crystal, symmetry, theory, remark, mixing energy relative to CaGe2P2 and CaGe2As2 in the R-3m structure [meV/atom]
Ca2Ge4As3P, Pm, SCAN+rVV10, doubtful: it includes the strain energy of another functional's geometry, 3.001